crystal	case	theory	remark	out-of-plane polar offset Δz(cation–anion) at cation plane 1 [Å]	out-of-plane polar offset Δz(cation–anion) at cation plane 2 [Å]	out-of-plane polar offset Δz(cation–anion) at cation plane 3 [Å]	out-of-plane polar offset Δz(cation–anion) at cation plane 4 [Å]	out-of-plane polar offset Δz(cation–anion) at cation plane 5 [Å]	out-of-plane polar offset Δz(cation–anion) at cation plane 6 [Å]
shorted metal-ferroelectric-metal structure of Pca2_1 Hf0.5Zr0.5O2(001) with Mo(110) as top and bottom electrodes	8 cation planes thick, ordered alloy, bcc Mo strained to fit the film, abrupt single-domain model, polarization counted from cubic fluorite, with 1 O added for each outermost cation at its top interface, polarized away from the top interface, planes counted from the interface that the polarization points away from	r2SCAN+rVV10	not checked against measurements	0.30	0.26	0.27	0.27	0.27	0.27
short-circuited Al(111)/wurtzite AlN(0001)/Al(111) capacitor	8 cation planes thick, fcc Al strained to fit the film, abrupt single-domain model, polarized from bottom to top, with one N moved from the film's outermost layer into the electrode at the bottom interface, one per 58 Å², neutral cell, planes counted from the interface that the polarization points away from	r2SCAN+rVV10	not checked against measurements; an electrode reconstructed	0.58	0.59	0.59	0.59	0.59	0.59
short-circuited TiN(111)/Zn0.67Mg0.33O(0001)/TiN(111) capacitor with a wurtzite film and N-terminated electrodes	8 cation monolayers, alloy ordered with zigzag chains of the minor cation, misfit taken up by straining the rocksalt TiN, atomically abrupt interfaces, no domain walls, numbering starts at the interface with negative polarization charge	r2SCAN+rVV10	not checked against measurements; the electrode is strained by up to 6.1%; an electrode reconstructed	0.59	0.62	0.62	0.62	0.62	0.62
a shorted capacitor of wurtzite AlN (0001) between RuO2-ended SrRuO3(001) electrodes	8 cation planes thick, cubic perovskite SrRuO3 strained to fit the film, single domain, planes counted from the interface that the polarization points away from	r2SCAN+rVV10	not checked against measurements; an electrode reconstructed; an interface reacted	1.13	0.57	0.57	0.57	0.57	0.57
short-circuited TiN(111)/Al0.67Sc0.33N(0001)/TiN(111) capacitor with a wurtzite film and Ti-terminated electrodes	8 cation planes thick, ordered alloy with zigzag chains of the rarer cation, rock-salt TiN strained to fit the film, abrupt single-domain model, with 2/3 N added for each outermost cation at its top interface, polarized toward the top interface, planes counted from the interface that the polarization points away from	r2SCAN+rVV10	not checked against measurements; the electrode is strained by up to 5.6%	0.63	0.52	0.53	0.54	0.53	0.53
short-circuited Pt(111)/wurtzite Al0.67Sc0.33N(0001)/Pt(111) capacitor	8 cation planes thick, ordered alloy with zigzag chains of the rarer cation, fcc Pt strained to fit the film, single domain, with 1 N added for each outermost cation at its top interface, polarized toward the top interface, planes counted from the interface that the polarization points away from	r2SCAN+rVV10	not checked against measurements	0.43	0.51	0.50	0.50	0.50	0.49
shorted metal-ferroelectric-metal structure of Pca2_1 Hf0.5Zr0.5O2(111) with Ru(0001) as top and bottom electrodes	6 cation planes thick, ordered alloy, hcp Ru strained to fit the film, abrupt single-domain model, polarization counted from cubic fluorite, polarized from bottom to top, with one O vacancy in the outermost layer at the bottom interface, one per 45 Å², neutral cell, planes counted from the interface that the polarization points away from	r2SCAN+rVV10	not checked against measurements	0.15	0.18	0.19	0.19	0.18	0.23
wurtzite-type AlN(0001) layer contacted on both sides by grounded IrAl(110) electrodes	CsCl-structure IrAl strained onto a film of 8 cation planes, atomically abrupt contacts, single-domain state, plane numbering follows the polarization direction	r2SCAN+rVV10	not checked against measurements; the electrode is strained by up to 5.8%	0.57	0.59	0.59	0.59	0.59	0.59
shorted capacitor of (0001)-oriented wurtzite-type AlN with (001)-oriented, VO2-terminated SrVO3 electrodes	8 cation planes thick, cubic perovskite SrVO3 strained to fit the film, abrupt single-domain model, planes counted from the interface that the polarization points away from	r2SCAN+rVV10	not checked against measurements; an electrode reconstructed	0.56	0.56	0.56	0.56	0.56	0.56
metal–ferroelectric–metal stack (P4mm BaTiO3 (001) film, RhAl (001) electrodes with Rh termination, short-circuited)	16 cation planes thick, ending in TiO2 below and BaO above, CsCl-type RhAl strained to fit the film, abrupt single-domain model, polarized toward the top interface, planes counted from the interface that the polarization points away from	r2SCAN+rVV10	not checked against measurements; the electrode is strained by up to 5.7%	0.11	0.12	0.15	0.13	0.15	0.13
short-circuited Mo(110)/wurtzite AlN(0001)/Mo(110) capacitor	6 cation planes thick, bcc Mo strained to fit the film, abrupt single-domain model, planes counted from the interface that the polarization points away from	r2SCAN+rVV10	not checked against measurements	0.61	0.60	0.60	0.60	0.60	0.64
a shorted capacitor of wurtzite Al0.75Sc0.25N (0001) between Cu(111) electrodes	8 cation planes thick, ordered alloy with zigzag chains of the rarer cation, fcc Cu strained to fit the film, abrupt single-domain model, planes counted from the interface that the polarization points away from	r2SCAN+rVV10	not checked against measurements	0.55	0.55	0.55	0.55	0.55	0.55
a shorted capacitor of wurtzite Al0.67Sc0.33N (0001) on Ti-ended TiN(111) and under Ru(0001)	8 cation planes thick, ordered alloy with zigzag chains of the rarer cation, rock-salt TiN and hcp Ru strained to fit the film, abrupt single-domain model, polarized toward the top interface, planes counted from the interface that the polarization points away from	r2SCAN+rVV10	not checked against measurements; the bottom electrode is strained by up to 5.6%	0.63	0.52	0.53	0.54	0.53	0.53
a shorted capacitor of tetragonal (P4mm) BaTiO3 (001) between SrO-ended SrRuO3(001) electrodes	17 cation planes thick, ending in TiO2, cubic perovskite SrRuO3 strained to fit the film, abrupt single-domain model, with Hf in place of all the outermost cations at its top interface, polarized away from the top interface, planes counted from the interface that the polarization points away from	r2SCAN+rVV10	not checked against measurements	0.19	0.08	0.09	0.09	0.10	0.08
short-circuited Pt(001)/PbTiO3(001)/Pt(001) capacitor with a tetragonal P4mm film	17 cation planes thick, ending in PbO, fcc Pt strained to fit the film, single domain, with Ba in place of all the outermost cations at its top interface, polarized toward the top interface, planes counted from the interface that the polarization points away from	r2SCAN+rVV10	not checked against measurements	0.40	0.23	0.34	0.26	0.33	0.26
wurtzite-type AlN(0001) layer contacted on both sides by grounded RuAl(110) electrodes	CsCl-structure RuAl strained onto a film of 8 cation planes, atomically abrupt contacts, single-domain state, plane numbering follows the polarization direction	r2SCAN+rVV10	not checked against measurements; the electrode is strained by up to 6.2%; an electrode reconstructed	0.58	0.59	0.59	0.59	0.59	0.59